HSE12s gives La6Co2Pd (P-31m) a calculated VBM–CBM gap of 0.00 eV.
HISS gives LuPb2 (I4/mmm) a N(E) within ~0.2 eV of EF of 0.667 states/eV per atom and an average vF of 8.558 10⁵ m/s.
rev-vdW-DF2 gives ZnCuW2S8 (C2) a calculated VBM–CBM gap of 0.00 eV.
r2SCAN+D3(BJ) predicts that a Cl substitutional on F in elpasolite Rb₂NaTiF₆ (1 out of 24) (remark: doubtful: the cells may differ in a second way, such as a distortion that only some of them made, so their differences needn't come from the stated change) has a ΔE_sub of 1.74 eV.
SevenNet-l3i5 (machine-learned potential) gives the (001) facet of Cd₂CuP₂O₈ (#2) (13.0 Å thick) a surface energy per unit area of 0.32 J/m^2.
vdW-DF-C09 predicts that the Ta-Rh-Pd compound Ta₅Rh₄Pd (#123) (remark: doubtful: it includes the strain energy of another functional's geometry) has a heat of formation of -0.44 eV atom⁻¹.
AM05 predicts that the (101̄0) facet of Hf-Pd-In compound Hf₃Pd₂In₃ (#189) (19.3 Å thick) has a work function Φ of 3.75 eV.
HSE06 predicts that La6InPb2 (P-62m) has a N(E) within ~0.4 eV of EF of 1.082 states/eV per atom.